C₄MoNb₆Ta (P3m1), neutral niobium-on-molybdenum antisite defect, 48-atom simulation cell | PBEsol | density of states within about 0.4 eV of the Fermi level 0.469 states/eV per atom
Al₆CoGe₂ (P6̄2m), (101̄0) facet, film 5.7 angstroms in thickness | r2SCAN+rVV10 (remark: doubtful) | work function 4.4 eV
CaMnIn4S8 (R3m), Ga substituting for In (4-fold site), 1 in 8 | HSEsol (remark: not the ground state) | density of states within about 0.4 eV of the Fermi level 0.028 states/eV per atom | spin polarisation near the Fermi level 97.85 % | net spin moment of the cell 10 μB | largest spin moment on one atom 4.512 μB
HfSe₆TiV, neutral selenium vacancy (next to 1 Hf and 2 Ti) in a sheet, 27-site supercell, all Δμ = 0 relative to the elemental phases | HSE06 (remark: doubtful: it includes the strain energy of another functional's geometry) | defect formation energy 0.7 eV
Pt₂RhRu₅ (P3m1), (112̄0) facet, film 6.8 angstroms in thickness | PET-OMAD-S (machine-learned potential) | surface energy 3.1 J/m2
CN₂Nb₂Ti (I4/mmm), (110) facet, film 8.7 angstroms in thickness | rev-vdW-DF2 (remark: doubtful: it includes the strain energy of another functional's geometry) | surface energy 1.8 J/m2
Fe₅PtV₂ (C222) | SCAN+rVV10 (remark: doubtful: it includes the strain energy of another functional's geometry) | energy of formation -0.2 eV/atom
Ga₂Ir₂Ta₂Zr (R3̄m) | PBEsol | volume 18 Å³/atom